Computed values

We ran optB88-vdW//r²SCAN+rVV10 on the reaction O-H* + Ru(EtCp)2 → O-Ru(EtCp)* + EtCpH (Ru(EtCp)2 = bis(ethylcyclopentadienyl)ruthenium) at a full inhibitor layer of aniline (bound by aniline + OH* → C6H6N* + H2O; 4.2 per nm²) on amorphous HfO2 with 6.7 OH per nm² (1.19 nm² cell) (remark: not checked against measurements; from a constrained structure, not a true saddle; one patch of a glass that a learned potential made) and found that its transition-state energy (relative to the separated reactants) is 4.32 eV, its activation barrier (from the adsorbed state) is 5.32 eV and its shift of the transition-state energy by the inhibitor (inhibited less uninhibited surface, each at its best site) is 3.91 eV.
We ran ωB97M-V//ωB97X-D3(BJ) on the gas-phase dissociation GaMe2(NEt2)⁺ → GaMe2 + NEt2⁺ (rearranged) (remark: not checked against measurements) and found that its dissociation energy at 0 K is 1.18 eV.
We ran r²SCAN-D4//ωB97X-D3(BJ) on the gas-phase dissociative ionization e⁻ + Et2S2 → CH3CH2SSCH2⁺ (rearranged) + CH3 + 2 e⁻ (parent molecule: diethyl disulfide) (remark: not checked against measurements) and found that its thermochemical threshold energy at 0 K is 10.00 eV.
When the gas-phase dissociation AlCl2(OtBu) → AlCl2 + OtBu is calculated with PBE0-D3(BJ)//ωB97X-D3(BJ) (remark: not checked against measurements), the bond dissociation energy at 0 K is 4.67 eV.
When mode I cleavage on (110) in IrAl (space group Pm-3m, cubic) (separated between two adjacent mixed Ir–Al layers, originally 2.12 Å apart) is calculated with r²SCAN, the traction (at a rigid opening of 0.15 Å) is 20.6 GPa, the traction (at a rigid opening of 0.3 Å) is 30.3 GPa, the traction (at a rigid opening of 0.45 Å) is 33.1 GPa, the traction (at a rigid opening of 0.6 Å) is 32.4 GPa, the traction (at a rigid opening of 0.8 Å) is 28.4 GPa and the traction (at a rigid opening of 1.05 Å) is 22.2 GPa.
We ran LAK on r²SCAN geometries on an O atom (bonded to 3 Ga; 3.59 Å from the defect) at interstitial H (charge -1; as a hydroxyl; nearest metals Zn at 2.5 Å, Ga at 2.5 Å, In at 2.7 Å, Ga at 2.8 Å and Ga at 2.8 Å) in amorphous In-Ga-Zn oxide (In:Ga:Zn = 2:2:1) (remark: such values missed their lab check; a learned potential made the glass; metals trap two of the electrons, and in HSE06 such forms are almost never as stable as charge +1) and found that its quadrupole coupling C_Q of ¹⁷O is 4.75 MHz.
When the aqueous cleavage of the Si-N bond of Si(NH2)F2-NHSiH3 (a cluster model of silicon nitride) by H3PO4 (3 further explicit waters, etchant at 1 mol/L, associative path) is calculated with B3LYP-D4/C-PCM (remark: this method missed its lab check; probably overstates the barrier, as another protonated group would leave first; ωB97M-V's Si-N barriers are far below those from measured etch rates), the Gibbs energy rise at 25 °C (between the two points that set ωB97M-V's barrier) is 40.8 kJ/mol.
We ran r²SCAN with half a core hole on an O atom (neighbours Zn at 1.85 Å (which has 3 O), Zn at 2.01 Å (4 O), Zn at 2.02 Å (4 O), In at 2.24 Å (6 O)) in a-InGaZnO (In:Ga:Zn = 1:1:2) (quenched sample no. 1, free of defects, convolved with a 1 eV broadening function, energies calibrated on the observed peak of ZnO) (remark: such values missed their lab check; a learned potential made the glass) and found that its onset of the O K-edge absorption (where the cross-section reaches 0.25 Mb) is 531.77 eV, its centroid of the O K-edge absorption (over 528 to 548 eV) is 538.89 eV, its peak energy of the O K-edge absorption (1st of 3 peaks) is 533.6 eV, its peak energy of the O K-edge absorption (2nd of 3 peaks) is 537.3 eV and its peak energy of the O K-edge absorption (3rd of 3 peaks) is 539.0 eV.
We ran RPBE on a regular Ga-O bond near the interface of amorphous HfO2 on amorphous InGa3Zn2O8 (2.2 Å into the amorphous InGa3Zn2O8 from interface 1, total charge 0, reaction: Ga-O + HF → Ga-F + H-O) (remark: one path at one site in one model; the bonds that change differ from those named; an end point may not be fully relaxed; more than one step, with one saddle converged; not checked against measurements) and found that its energy of the transition state relative to the neutral site alone and HF in the gas is 1.67 eV.
When an In atom (with a share of the trapped electrons; neighbours O at 2.15, 2.17, 2.27, 2.36 and 2.53 Å; nearest metal In at 2.90 Å; 3.18 Å from the defect) at interstitial H (charge -1; as a hydroxyl; nearest metals Zn at 2.2 Å, Zn at 2.7 Å, In at 2.7 Å, Zn at 2.7 Å and Zn at 2.8 Å) in a-InGaZnO (In:Ga:Zn = 1:1:4) is calculated with HSE06 on r²SCAN geometries (remark: such values missed their lab check, which had only other elements; a learned potential made the glass; it may ionize in a larger cell; metals trap two of the electrons, and in HSE06 such forms are almost never as stable as charge +1), the quadrupole coupling C_Q of ¹¹⁵In is -220 MHz and the field-gradient asymmetry η is 0.71.
When the gas-phase reaction RhCp(cod) + NH3 → Rh(NH2)(cod) + CpH (cod: 1,5-cyclooctadiene) is calculated with PBE0-D3(BJ) (remark: not checked against measurements), the reaction enthalpy at 298 K is 206.6 kJ/mol and the reaction entropy at 298 K and 1 bar is 35 J/(mol K).
We ran rev-vdW-DF2 on Co(CO)3(NO) on Ir(111) precovered with 0.25 ML O in fcc sites, (2×2) cell (adsorbed as the whole molecule, 0.98 per square nanometre) (remark: partly dissociated, with a bond stretched by over 18%; at best metastable, as a reacted form is lower in r2SCAN+rVV10) and found that its shortest bond from adsorbate N to surface Ir is 1.96 Å.
When the gas-phase reaction PtCl2(PMe3)2 → PtCl(PMe3)2 + Cl is calculated with ωB97M-V//PBE0-D3(BJ) (remark: not checked against measurements), the bond dissociation enthalpy at 298 K is 394.5 kJ/mol, the Gibbs energy of reaction at 298 K and 1 bar is 349 kJ/mol, the Gibbs energy of reaction at 500 K and 1 bar is 318 kJ/mol and the Gibbs energy of reaction at 700 K and 1 bar is 288 kJ/mol.
We ran r²SCAN-D4//PBE0-D3(BJ) on the gas-phase reaction SiH3(Me-amd) → SiH3 + Me-amd (Me-amd: N,N'-dimethylacetamidinato) (remark: not checked against measurements) and found that its bond dissociation enthalpy at 298 K is 348.9 kJ/mol.
When an isolated pair of neutral F and Ga atoms (lowest electronic state found, relative to the separate atoms) is calculated with scalar-relativistic r²SCAN (remark: not checked against measurements), the interaction energy (1 Å apart) is 35.20 eV, the interaction energy (1.1 Å apart) is 17.38 eV, the interaction energy (1.2 Å apart) is 6.835 eV, the interaction energy (1.3 Å apart) is 0.706 eV, the interaction energy (1.4 Å apart) is -2.773 eV and the interaction energy (1.5 Å apart) is -4.670 eV.
When the dissociation of adsorbed CH3OH into adsorbed CH3O and H on the Ni/Si-terminated NiSi(111) surface is calculated with r²SCAN+rVV10//rev-vdW-DF2 (remark: not checked against measurements), the reaction energy (each species adsorbed separately) is -1.42 eV.